{"compound": "AlIrNbLi", "space_group": "#216", "method": "PET-OMat-S+D3(BJ) (machine-learned potential)", "lowest optical phonon at the zone centre (negative if imaginary) [cm⁻¹]": 210.2}
{"compound": "Pb2SnSiP4", "space_group": "I-4", "method": "GGA-PBEsol", "lowest optical phonon at the zone centre (negative if imaginary) [cm⁻¹]": 31.36}
{"compound": "NpAu2Ge2", "space_group": "I4/mmm", "method": "GGA-PBEsol", "remark": "not the ground state", "lowest optical phonon at the zone centre (negative if imaginary) [cm⁻¹]": 37.70}
{"compound": "SnCoCuAg", "space_group": "#47", "system": "+1.5% shear deformation between [010] and [100]", "method": "SG4", "lowest optical phonon at the zone centre (negative if imaginary) [cm⁻¹]": 83.14}
{"compound": "CuCoW2Nb4", "space_group": "#166", "method": "SevenNet-0 (machine-learned potential)", "lowest optical phonon at the zone centre (negative if imaginary) [cm⁻¹]": 28.17}
{"compound": "TiZrHfSiSe8", "space_group": "#82", "method": "MACE-MPA-0+D3(BJ) (machine-learned potential)", "lowest optical phonon at the zone centre (negative if imaginary) [cm⁻¹]": 35.10}
{"compound": "Pb4Sb2S", "space_group": "#139", "method": "PET-MAD-S 1.6 (machine-learned potential)", "lowest optical phonon at the zone centre (negative if imaginary) [cm⁻¹]": -71.01}
{"compound": "Al3In4P6As", "space_group": "#160", "method": "PET-OMat-S (machine-learned potential)", "lowest optical phonon at the zone centre (negative if imaginary) [cm⁻¹]": 33.89}